DFT results

Q: What does B3LYP-D4/C-PCM with no outer waters give for [Sc(NH2OH)(H2O)6]3+ (solvent: water) (capped octahedral, singlet, ligand bound by 1 O on N, protonated at amine N; ligand, in any protonation state: hydroxylamine)?
A: The bond length from Sc to the ligand's O on N is 2.040 Å, the shortest bond length from Sc to water is 2.181 Å and the longest bond length from Sc to water is 2.252 Å.